Within PBE, 4H-germanium(0001) surface (P6<sub>3</sub>/mmc) (6.7 Å film, hydrogen-capped) is found to have an ionization energy of 4.64 eV.